First-principles data

Rb3NaMn2Br8 in P-3m1 by r2SCAN+U+rVV10 → mean Mn spin moment together with the spin it induces in its surroundings 5 μB
ordered Ba0.25Ca0.75Al2 in R3m, #160 by r2SCAN meta-GGA → plasma frequency ωp 4.72 eV, root mean square (RMS) electron velocity on the Fermi surface 6.37 ×10⁵ m/s, product of electrical resistivity ρ and carrier mean free path λ 14.6 ×10⁻¹⁶ Ω m², plasma frequency along the direction where it is lowest 4.22 eV, maximum Drude plasma frequency 4.95 eV, figure of merit ρλ along the optimal transport axis 13.4 ×10⁻¹⁶ Ω m²
Ca2Pt2ZnSn3 in Cm, #8 by r2SCAN meta-GGA → L* value 76, CIELAB red-green coordinate a* 3, CIELAB b* (+ yellow, − blue) -1, chroma C* 3
SrCuO2 in Cmcm by r2SCAN meta-GGA → bulk modulus B0 101 GPa
Ho2Ru2O7 in Fd-3m, #227 by r2SCAN meta-GGA (remark: 4f levels left out; 4f moments left out) → dE_g/dP -3.7 meV/GPa, calculated bandgap volume deformation potential αV 0.80 eV, calculated volume deformation potential of the minimum direct band gap 0.80 eV, normalized volume derivative of the magnetic moment, (V/M)(dM/dV) 0.38, bulk modulus B 215 GPa
SrEuH2Cl2 in P4mm, #99 by r2SCAN meta-GGA → formation energy relative to the convex hull 2 meV per atom, cohesive energy 3.67 eV atom⁻¹, mass density 4.53 g/cm^3
Li2Cu2PuS4 in C2/m, #12 by r2SCAN shifted to the HSE06 gap → calculated absorption onset relative to the band gap 0.28 eV, optical absorption edge at 10 μm⁻¹ (direct transitions only) 1.40 eV, linear absorption coefficient (direct transitions, 589 nm) 20 per μm, ideal solar cell efficiency for a 0.5 μm thick absorber with direct absorption only 22.9 %
Ra2Ca2Sb2O in I4/mmm, #139 by r2SCAN+rVV10 shifted to the HSE06 gap → ordinary-ray index of refraction at a wavelength of 589 nm 3.10, RI at 589 nm (along c) 3.21
CaEu2AsCl3 in P4/mmm, #123 by r2SCAN+rVV10 → nearest-neighbour bond length d(Ca–As) 2.90 Å, nearest-neighbour bond length d(Eu–Cl) 2.90 Å
LaMgInBi3 in P21/m, #11 by r2SCAN+rVV10 → bulk modulus B0 39 GPa
MnRh3Ga4 in P4/mmm, #123 by r2SCAN meta-GGA → number of electrons in occupied 4p states per Ga atom 2.1, centroid of the occupied Ga 4p PDOS (EF = 0) -4.54 eV
KRhF5 in Imma by r2SCAN meta-GGA → electric field gradient Vzz at K 0.41 ×10²¹ V/m², quadrupole asymmetry parameter for potassium 0.08, absolute value of the nuclear quadrupole coupling constant of potassium 0.593 MHz, highest K NQR frequency 0.297 MHz, electric field gradient Vzz at Rh -10.1 ×10²¹ V/m², quadrupole asymmetry parameter for rhodium 0.12